a collision-limit estimate on ωB97M(2)//PBE0-D3(BJ) gives the gas-phase reaction SiCl3I → SiCl3 + I (remark: not checked against measurements) a log10 of an upper bound on the high-pressure rate constant in s⁻¹ (200 °C) of -16.7, a log10 of an upper bound on the high-pressure rate constant in s⁻¹ (300 °C) of -10.8 and a log10 of an upper bound on the high-pressure rate constant in s⁻¹ (400 °C) of -6.7.
rev-vdW-DF2 predicts that the reaction HCOOH* → CHOH* + O* on Ru(0001) precovered with 9.8 CO per nm² (1.02 nm² cell) (remark: this method missed its lab check on clean surfaces' barriers) has an activation barrier from the adsorbed reactant of 1.45 eV, a reverse activation barrier from the separately adsorbed products of 1.45 eV and an energy of the transition state less that on the clean surface, both relative to the gas of 0.50 eV.
r²SCAN+rVV10 gives a 2-atom Cu cluster on bare RuAl(110) (lowest form found, unreacted with the surface) (remark: this method missed its lab check; the program warned about an electronic state; the slab's magnetism may be an artefact; a cluster changed between flat and heaped in this method) a binding energy per atom against isolated adatoms (positive if bound) of 0.15 eV, an energy to detach one atom as an isolated adatom of 0.30 eV, an energy per atom relative to the bulk metal of 0.51 eV and a binding energy per atom against free atoms (positive if bound) of 3.63 eV.
GGA-PBEsol gives NbPSe in Immm (r2SCAN-optimized geometry with lattice parameters a < b < c) a mean Fermi velocity of 4.34 ×10⁵ m/s.